First-principles data

Compound	Symmetry	Functional	Remark	Formation energy [eV per atom]
MnRu2In3	P4/mmm	PET-OMat-S (machine-learned potential)	-	0.11
C2N2Nb3V	No. 156	SevenNet-l3i5 (machine-learned potential)	-	-0.54
Ce4Pt3GeIn2	Amm2	hybrid DFT (HSE06)	-	-1.06
Bi2Hf6Zn	No. 189	DFT-PBEsol	-	-0.24
Zn7STe6	R-3m	PET-OMAD-S (machine-learned potential)	-	-0.20
Nb3Ir2PdZnIn2	Amm2	DFT-PBEsol	-	-0.36
S6SnTiZr	No. 163	DFT (LDA)	doubtful: it includes the strain energy of another functional's geometry	-1.24
Cl2ILi	No. 194	hybrid DFT (HSE06)	-	-1.01
Ag4Ca2Ga3Mg	No. 115	DFT-PBEsol	-	-0.30
Ge2Ru2Sr	No. 139	hybrid DFT (HSE06)	doubtful: it includes the strain energy of another functional's geometry	-0.59
Al2LaLi3	No. 191	DFT (r2SCAN)	-	-0.11
Bi2PdPtTm2	No. 115	DFT (r2SCAN)	-	-1.02
Al2InPo4Tl	No. 124	PET-MAD-S 1.6 (machine-learned potential)	-	-0.31
In4ScY3	No. 229	hybrid DFT (HSE06)	doubtful: it includes the strain energy of another functional's geometry	-0.54
AuPd3Sn6	No. 166	hybrid DFT (HSE06)	-	-0.43
Mg2O4Sn	No. 164	SevenNet-l3i5+D3(BJ) (machine-learned potential)	-	-2.16